Calculated properties

Compound & Space group & Case & Method & Calculated lowest direct band-gap energy E_dir [eV] \\
\hline
InGa₂AlSb₄ & R3m, #160 & +3% uniaxial strain along [0001] & HSE06 & 0.375 \\
SiGe₃N₄O₂ & P1, #1 & -0.8% uniaxial strain along [010] & PBE & 3.150 \\
HfTiO₄ & P4̄m2, #115 & - & GW (G0W0 from LDA) & 4.032 \\
GeSi5N8 & Pm & - & LAK & 5.180 \\